Simulation summary

We ran AM05 on CaZn₂ (Fd3̄m, No. 227) and found that its density of states within about 0.2 eV of the Fermi energy is 0.504 states/eV per atom.
When Hf₆TeSe₃ (Amm2, No. 38) ((001) biaxial strain, ε_∥ = +1.5%, ε_⊥ = 0) is calculated with MVS, the density of states within about 0.2 eV of the Fermi energy is 0.304 states/eV per atom.
We ran r²SCAN+SOC on NbIrTiAl (F-43m) (remark: not the ground state) and found that its density of states within about 0.2 eV of the Fermi energy is 0.326 states/eV per atom, its largest on-site spin moment is 1.567 μB and its largest magnitude of the atomic orbital moment μ_L is 0.022 μB.
When HfRh₂Zn (Pmmm, No. 47) (in the TaRh₂Zn lattice) is calculated with rev-vdW-DF2, the density of states within about 0.2 eV of the Fermi energy is 0.296 states/eV per atom and the average v_F is 5.923 10⁵ m/s.
We ran LDA on Sc₂HfCdC (P4/mmm, No. 123) (in the Sc₂HfInC lattice) and found that its density of states within about 0.2 eV of the Fermi energy is 0.774 states/eV per atom.
We ran r2SCAN on Sr₃PdAl₃Ge₂ (P6̄2m, No. 189) (remark: doubtful) and found that its density of states within about 0.2 eV of the Fermi energy is 0.415 states/eV per atom.
When Ta₂TiN₃ (Cm, No. 8) is calculated with LDA, the density of states within about 0.2 eV of the Fermi energy is 0.534 states/eV per atom.
We ran HSE06 on VS (P6̄m2, No. 187) (in the TiS lattice) and found that its density of states within about 0.2 eV of the Fermi energy is 0.726 states/eV per atom and its average v_F is 3.752 10⁵ m/s.
We ran r²SCAN+rVV10 on ZrNbW₂C₂ (Pm, No. 6) and found that its density of states within about 0.2 eV of the Fermi energy is 0.380 states/eV per atom.
We ran HSE06 on ZrNiSi (P6₃mc, No. 186) (in the TiNiSi lattice) and found that its density of states within about 0.2 eV of the Fermi energy is 0.176 states/eV per atom.
When LaAgMgIn4 (P4/mmm) is calculated with r²SCAN+rVV10, the density of states within about 0.2 eV of the Fermi energy is 0.412 states/eV per atom.
We ran WC on Mg₂Pb₃ (R3̄m, No. 166) and found that its density of states within about 0.2 eV of the Fermi energy is 0.504 states/eV per atom.
When Ba-I (under biaxial strain of -1.5% in the (001) plane) is calculated with HSE06, the density of states within about 0.2 eV of the Fermi energy is 1.100 states/eV per atom, the average v_F is 4.127 10⁵ m/s, the strain energy per atom is 0.764 meV/atom and the direction-averaged in-plane stress σ_ip (positive for tension) is -0.135 GPa.
We ran rev-vdW-DF2 on Mg₅Pt₃ (Cmmm, No. 65) and found that its density of states within about 0.2 eV of the Fermi energy is 0.304 states/eV per atom.
When Ca₂Rh₃Zn (R3̄m, No. 166) is calculated with AM05+SOC, the density of states within about 0.2 eV of the Fermi energy is 0.839 states/eV per atom.
When Ga₂InN₂As (P3m1, No. 156) is calculated with LDA, the density of states within about 0.2 eV of the Fermi energy is 0.116 states/eV per atom.
When Nb₂B₃ (Imm2, No. 44) (in the W₂B₃ lattice) is calculated with PBEsol, the density of states within about 0.2 eV of the Fermi energy is 0.418 states/eV per atom, the Drude plasma energy ħω_p averaged over directions is 4.550 eV and the orientation-averaged ρλ product is 10.25 10⁻¹⁶ Ω m².
We ran SCAN on D022 TaAl₃ ((001) biaxial strain, ε_∥ = +2%, ε_⊥ = 0) and found that its density of states within about 0.2 eV of the Fermi energy is 0.160 states/eV per atom, its average v_F is 3.241 10⁵ m/s, its strain energy per atom is 13.55 meV/atom and its direction-averaged in-plane stress σ_ip (positive for tension) is 6.613 GPa.
When Sc2Ru2Al (Immm) is calculated with LDA, the density of states within about 0.2 eV of the Fermi energy is 0.690 states/eV per atom.
When MnCo (Pm3̄m, No. 221) ((110) biaxial strain, ε_∥ = +3.6%, ε_⊥ = 0) is calculated with r2SCAN, the density of states within about 0.2 eV of the Fermi energy is 0.842 states/eV per atom, the average v_F is 3.337 10⁵ m/s, the spin polarisation in the vicinity of the Fermi level is 74.59 %, the largest on-site spin moment is 3.214 μB, the strain energy per atom is 40.19 meV/atom and the direction-averaged in-plane stress σ_ip (positive for tension) is 14.09 GPa.
We ran HSE06 on MnOsAl (P4/nmm, No. 129) (uniaxial [100] strain of +1%) and found that its density of states within about 0.2 eV of the Fermi energy is 0.462 states/eV per atom, its strain energy per atom is 1.113 meV/atom and its uniaxial normal stress (compression negative) is 2.932 GPa.
When NbGeP (P4/nmm, No. 129) is calculated with PBEsol, the density of states within about 0.2 eV of the Fermi energy is 0.271 states/eV per atom, the polycrystalline shear modulus in the Voigt-Reuss-Hill approximation is 85.17 GPa, the polycrystalline Young's modulus (Hill) is 218.5 GPa, the elastic tensor component C11 is 299.0 GPa, the elastic tensor component C12 is 102.8 GPa and the elastic tensor component C13 is 81.45 GPa.
When HfPd₂Cu (P4/mmm, No. 123) is calculated with HSE06, the density of states within about 0.2 eV of the Fermi energy is 0.537 states/eV per atom and the average v_F is 4.417 10⁵ m/s.
When Hf₄Pd (I4/mmm, No. 139) is calculated with revTPSS, the density of states within about 0.2 eV of the Fermi energy is 1.033 states/eV per atom.